Simulation summary

| crystal | system | functional | remark | result |
|---|---|---|---|---|
| INT3 species formed when aqueous H<sub>3</sub>PO<sub>4</sub> cleaves the Si-O bond of the SiO<sub>2</sub> cluster model Si(OSiH<sub>3</sub>)<sub>2</sub>(OCH<sub>3</sub>)-OSiH<sub>3</sub> | 3 further explicit waters, etchant at 1 mol/L, associative path; at this point: adduct | ωB97M-V/SMD//B3LYP-D4 | - | Si(central)–O(leaving) Wiberg index 0.33; net atomic charge of the silicon centre from intrinsic atomic orbitals 1.87 e; q<sub>IAO</sub>(leaving O) -0.83 e |
| interstitial O in amorphous In-Ga oxide (In:Ga = 1:5) | charge -2, as an oxide ion, with O bonded to Ga at 1.95 Å, Ga at 1.97 Å, Ga at 1.98 Å, In at 2.19 Å | r2SCAN meta-GGA | a learned potential made the glass | largest harmonic vibrational wavenumber with only the defect atoms free to move 560 1/cm; atoms-in-molecules (AIM) charge on that oxygen atom -1.31 e |